Calculated properties

## aqueous cleavage of the Si-Cl bond of Si(OSiH3)3-Cl (a cluster model of SiO2 with leftover Cl) by acid hydrolysis with H3O⁺, associative attack at 1 molar etchant, with 3 more water molecules included explicitly
ωB97M-V/SMD//B3LYP-D4 results
remark: this method missed its lab check; probably too high, as the hydronium must stay beside the bond
gas-phase electronic part of the Gibbs energy barrier at 25 °C: 24.4 kJ/mol
continuum solvation part of the Gibbs energy barrier at 25 °C: -27.9 kJ/mol
zero-point part of the Gibbs energy barrier at 25 °C: 14.7 kJ/mol
thermal enthalpy part of the Gibbs energy barrier at 25 °C: -6.5 kJ/mol
entropic (-TΔS) part of the Gibbs energy barrier at 25 °C: 74.2 kJ/mol

## acid attack by aqueous H3O⁺ on the silicon nitride model cluster SiF3-NH2 with hydrolysis of its Si–N bond, associative attack at 1 molar etchant, with 3 more water molecules included explicitly
LC-ωPBE-D3(BJ)/SMD//B3LYP-D4 results
remark: this method missed its lab check; probably too high, as the hydronium must stay beside the bond
Gibbs energy of the product complex relative to the separated reactants (25 °C): -57.7 kJ/mol

## an isolated pair of neutral Ti and Fe atoms, lowest electronic state found, classical scattering by the repulsive part of the potential, by centre-of-mass energy
scalar-relativistic MP2 results
remark: not checked against measurements; less sure, as one determinant describes the pair poorly; far from CCSD(T), as second order isn't enough
momentum-transfer cross section (at 100 eV): 2.73 Å²
momentum-transfer cross section (at 300 eV): 1.76 Å²
momentum-transfer cross section (at 1000 eV): 0.990 Å²
momentum-transfer cross section (at 3000 eV): 0.499 Å²

## gas-phase electron-impact dissociative ionization SnF(NH2) + e⁻ → NH2⁺ + SnF + 2e⁻
ωB97M-V//ωB97X-D3(BJ) results
remark: not checked against measurements
thermochemical threshold energy at 0 K: 14.44 eV

## missing O atom with 2 F atoms added, near the boundary of amorphous Al2O3 on amorphous InGaZn4O7, within non-crystalline InGaZn4O7, 2.2 Å from interface no. 1
HISS results
remark: one site in one model; a lower structure may be missing; not checked against measurements
passivation reaction energy (negative if exothermic) exchanging atoms with F2 molecules (Fermi level at mid-gap of amorphous InGaZn4O7): -6.64 eV
passivation reaction energy (negative if exothermic) from 2 HF, releasing H2 (Fermi level at mid-gap of amorphous InGaZn4O7): -0.56 eV

## HfZrO4 (P21), Ga on Hf's site, an ordered alloy, in the growth that favours it most, with chemical potentials relative to the elements of -3.57 eV for Ga and -9.21 eV for Hf
r2SCAN with HSE06 band edges results
remark: not checked against measurements
formation energy with Fermi level at valence band top (charge +1): 1.34 eV
formation energy with Fermi level at valence band top (charge 0): 2.48 eV
formation energy with Fermi level at valence band top (charge -1): 3.41 eV
formation energy with Fermi level in mid gap: 0.56 eV

## GaAs, Rh-on-Ga substitution (RhGa)
DD-RSH-CAM results
remark: unreliable, as a larger cell changes the relaxation energy greatly
mean phonon energy (electron capture at charge +1): 17 meV

## single Ta adatom on suspended monolayer 1H (trigonal prismatic) MoS2 with one Mo site occupied by Re
RPBE on r2SCAN+rVV10 geometries results
remark: the same calculation in r2SCAN+rVV10 missed its lab check
energy relative to the free atom (at the transition state for passing through): -2.08 eV
energy relative to an adatom on the pristine sheet (at the transition state for passing through): 0.23 eV

## low-quartz SiO2 (0001) surface capped with F at 9.7 atoms per nm², etch step (*O)2SiF2 + HF(g) + HF(g) → (*O)SiF3 + *OH + HF(g) (HF breaking the Si-O back bond, with a second HF as the proton's relay), simulation box with 1.44 nm² in-plane area
HSE06-D3(BJ)//r2SCAN+rVV10 with a ωB97M-V cluster correction results
remark: not checked against measurements
co-adsorption energy of both molecules before reaction (negative if bound): -0.52 eV
reaction energy (from the separated reactants to the separated products): -0.01 eV
reaction energy (from the separated reactants to the adsorbed products, before desorption): -0.26 eV

## the reaction NiCp(NO)* → Ni(Cp)* + NO* on Si-terminated NiSi2(111)
harmonic transition-state theory on r2SCAN+rVV10//rev-vdW-DF2 results
remark: the same calculation in rev-vdW-DF2 missed its lab check on barriers; the surface itself rearranges
log10 of the backward rate constant in s⁻¹ (300 °C, per site at unit coverages): 7.5

## a-InGaZnO4 slab with 6.9 surface OH per nm², reaction Mo(CO)6 → Mo(CO)5* + CO, in-plane cell area 1.16 nm², pressure of the gas 10 Pa
transition-state theory on r2SCAN+rVV10 results
remark: this method missed its lab check on sticking probabilities; one patch of a glass that a learned potential made; the slab has a lower form
Arrhenius activation energy of the reaction from the adsorbed state (250 °C): 1.04 eV
log10 of the prefactor of the reaction from the adsorbed state in s⁻¹ (250 °C): 12.9
log10 of the rate constant of the reaction from the adsorbed state in s⁻¹ (250 °C): 2.9
log10 of the reverse rate constant in s⁻¹ (250 °C): 7.4
log10 of the reaction probability per collision (250 °C): -7.9

## second transition state in the aqueous cleavage of the Si-Si bond of SiH2(OH)-SiH2OH (a cluster model of silicon) by HF, 3 further explicit waters, etchant at 1 mol/L, associative path; at this point: Si-Si breaks
B3LYP-D4/C-PCM results
Si-Si distance (bond to the leaving group): 3.412 Å
magnitude of the imaginary frequency: 72 cm-1

## In-Ga-Zn oxide (amorphous, 2:1:3 metal atomic ratio), Zn atom (bonded to 4 O; 3.04 Å from the defect) at interstitial H (charge +1; as a hydroxyl; nearest metals In at 2.3 Å, Zn at 2.5 Å, In at 2.6 Å, Zn at 3.0 Å and In at 3.1 Å)
HSE06 on r2SCAN geometries results
remark: such values missed their lab check; a learned potential made the glass; the sign means little, as η is near 1
quadrupole coupling C_Q of ⁶⁷Zn: 22.9 MHz

## 4H-SiC, F–B complex (FC–BC), ground-state configuration in each charge state
HSE06 hybrid DFT results
remark: not checked against measurements
relaxation volume (charge 0): 8.8 Å³
slope of the formation energy with tensile biaxial strain in the (001) plane (charge 0): -165 meV/%
slope of the formation energy with tensile strain under uniaxial stress along [100] (charge 0, minimum over orientations): -150 meV/%
slope of the formation energy with tensile strain under uniaxial stress along [100] (charge 0, maximum over orientations): 86 meV/%

## Sr-substituted m-phase HfO2 (P21/c) with a Sr cation fraction of 3.12% and a compensating O-vacancy fraction of 1.56%, unstressed, disorder represented by a single Hf31SrO63 quasirandom cell
DFT-LDA results
remark: not checked against measurements
mean optical permittivity: 4.93

## amorphous Ti36W54N10, melt-quenched, atoms at rest
PBEsol + Kubo-Greenwood results
remark: the same calculation in r2SCAN missed its lab check on glasses; its elements have begun to separate, so it may depend on the cell's size; a learned potential made the glass
residual resistivity: 139 μΩ cm

## a-HfO2 slab with 6.7 surface OH per nm², reaction O-H* + HfCp2Me2 → O-Hf(C5H5)Me2* + CpH (HfCp2Me2 = bis(cyclopentadienyl)dimethylhafnium) at a full inhibitor layer of acetic acid (bound by AcOH + OH* → C2H3O2* + H2O; 6.7 per nm²), less one molecule per cell,, in-plane cell area 1.19 nm², pressure of the gas 10 Pa
transition-state theory on r2SCAN+rVV10 results
remark: not checked against measurements; a surface atom is drawn up, over an unknown barrier; from a constrained structure, not a true saddle; one patch of a glass that a learned potential made; with estimated vibrations
log10 of the prefactor of the reaction from the adsorbed state in s⁻¹ (250 °C): 11.3
log10 of the rate constant of the reaction from the adsorbed state in s⁻¹ (250 °C): -12.3

## an adlayer of atomic F on Si-terminated PtSi(011) (axes b < a < c), 1.58 nm² cell
r2SCAN+rVV10//rev-vdW-DF2 results
remark: not checked against measurements; the surface itself rearranges; may be far too high, as forms that rebuild the surface were set aside
mean formation energy per adsorbate (6.3 per nm², against F2(g)): -4.64 eV
mean formation energy per adsorbate (10.1 per nm², against F2(g)): -4.13 eV

## brookite (TiO2)_16 cell with 1 O missing and 1 Pb occupying Ti positions, lowest in energy of the arrangements tried, cell shape and volume relaxed, space group P1
r2SCAN+rVV10 results
remark: not checked against measurements; the brookite cell is partly reconstructed; the brookite cell's phonons weren't tested
shortest lattice constant: 5.139 Å
middle lattice constant: 5.449 Å
longest lattice constant: 9.252 Å
volume per formula unit: 32.38 Å³
largest displacement from an ideal site: 0.98 Å

## ordered Ga0.125Al0.875N (Cm, #8), Sb-on-Ga substitution (SbGa), alloy with an ordered atomic arrangement
DD-RSH-CAM results
distance from the Sb atom to its nearest neighbour, N (charge -2): 2.12 Å
displacement of the Sb atom from the lattice site (charge -2): 0.41 Å

## Y,Nb co-doped antipolar orthorhombic Pbca HfO2 with 6.25% Y and 6.25% Nb on the cation sites, unstressed, disorder represented by a single Hf28Y2Nb2O64 quasirandom cell
HSE06 on r2SCAN+rVV10 geometries results
remark: not checked against measurements
highest filled level relative to the polar Pca21 phase's (aligned at the anions): -0.12 eV
lowest empty level relative to the polar Pca21 phase's (aligned at the anions): -0.07 eV

## O(Hf)3 dangling-bond defect near the a-HfO2/ML-WS2 interface, 1.4 Å into the amorphous HfO2 from interface 2, total charge 0, reaction: O-H + H′2 → O-H′ + HH′
RPBE results
remark: one path at one site in one model; more than one step, with one saddle converged; not checked against measurements
energy of the transition state relative to the neutral passivated site alone and H2 in the gas: 1.84 eV

## AbC AcB-stacked antiparallel bilayer HfSe2, with +4% biaxial strain applied, stacking notation starts at the bottom, capitals mark anions
rev-vdW-DF2 results
remark: not checked against measurements
electrostatic potential step (vacuum above minus below): 45.8 mV
interlayer shear mode of rigid layers: 11.8 cm-1
interlayer breathing mode of rigid layers: 26.6 cm-1
mean electrostatic potential at the upper layer's atoms minus the lower's: 37.4 mV

## Ga2O3(010) (β phase, bare surface), ligand transfer O* + SO2Cl2 → O-SO2Cl* + Cl*, which hands Cl to a top Ga atom (originally bonded to 3 O), periodic surface cell, 1.37 nm² in area
transition-state theory on RPBE//r2SCAN+rVV10 results
remark: not checked against measurements; the surface is metastable, as it has a lower form
log10 of the rate of crossing the barrier in s⁻¹ (from the gas at 1 Torr, per free site, 150 °C): -8.3
log10 of the rate of crossing the barrier in s⁻¹ (from the gas at 1 Torr, per free site, 250 °C): -6.7
log10 of the rate of crossing the barrier in s⁻¹ (from the gas at 1 Torr, per free site, 350 °C): -5.6

## HCOOH adsorbed on Mo(110)-(2×1)-O with 0.5 ML O in threefold hollows, not dissociated, surface concentration 0.89E14 cm-2
r2SCAN+rVV10 results
remark: not checked against measurements; at best metastable, as a reacted form is lower in r2SCAN+rVV10
adsorption energy (negative if bound): -1.25 eV

## the gas-phase reaction Si(CH3)3(N(CH3)2) + Si(NH2)4 → Si(CH3)3(NHSi(NH2)3) + HN(CH3)2, second reactant: a molecular model of an amino group; surface modeled: silicon nitride
ωB97X-D3(BJ) results
Si-N distance (new bond in the first product): 1.74 Å
Si-N Mayer bond order (new bond in the first product): 1.07
Hirshfeld charge on the Si at the reaction site in the first product: 0.42 e
H-N distance (new bond in the second product): 1.01 Å
H-N Mayer bond order (new bond in the second product): 0.98

## ordered Mg0.75Hg0.25 (R32, #155), DFT-r2SCAN optimised crystal structure
r2SCAN + SOC results
mean Fermi velocity: 6.85 ×10⁵ m/s

## Lu2Zn17 (R-3m, #166), DFT-r2SCAN optimised crystal structure
HSE06 hybrid DFT results
ballistic conductance per area (across the (0001) plane): 0.388 ×10¹⁵ S/m²
ballistic conductance per area (across the (10-10) plane): 0.380 ×10¹⁵ S/m²
ballistic conductance per area (across the (11-20) plane): 0.376 ×10¹⁵ S/m²
ballistic conductance per area (across the (10-11) plane): 0.386 ×10¹⁵ S/m²

## non-crystalline In-Ga oxide of metal composition In:Ga = 2:1, In atom (bonded to 6 O; 2.80 Å from the defect) at interstitial H (charge +1; as a hydroxyl; nearest metals In at 2.5 Å, In at 2.6 Å, Ga at 2.6 Å, In at 2.6 Å and In at 2.7 Å)
r2SCAN meta-GGA results
remark: such values missed their lab check, which had only other elements; a learned potential made the glass
quadrupole coupling C_Q of ¹¹⁵In: 183 MHz
field-gradient asymmetry η: 0.72

## the reaction Rh(acac)3* → Rh(CH3C(O)CHC(CH2)O)(acac)2* + H* on Rh(111) precovered with 0.6 acac per nm², 1.57 nm² cell, acac: acetylacetonate
harmonic transition-state theory on optB88-vdW//rev-vdW-DF2 results
remark: the same calculation in rev-vdW-DF2 missed its lab check on clean surfaces' barriers; any barrier to entering the layer is left out; may be too fast, as any rise to the separated fragments isn't counted
log10 of the reaction probability per collision from the gas (300 °C, if the layer doesn't block it): 0.0

## polar orthorhombic (Pca21) ZrO2, (111) film at +2% biaxial strain, uniform polarization reversal with the polar and spacer layers swapping roles
r2SCAN meta-GGA results
remark: the same calculation in r2SCAN+rVV10 missed its lab check; another path to the same state is lower; real films switch at far lower fields
intrinsic coercive field from the path's steepest slope (forward): 11.4 MV/cm
intrinsic coercive field from the path's steepest slope (backward): 11.8 MV/cm

## porous carbon-doped oxide (SiCOH) with a methyl-to-silicon ratio of 2:3 (Si27C18O45H54 supercell), reaction Si-CH3 + HF → Si-F + CH4 of one molecule with one Si-CH3 bond, 3-bond average, typical sites
rev-vdW-DF2 on r2SCAN+rVV10 geometries results
remark: the same calculation in r2SCAN+rVV10 missed its lab check on reaction energies; the glass is a bond-switching model
reaction energy (from the free gas and the empty glass, with the by-product removed to the gas, negative if favourable): -1.39 eV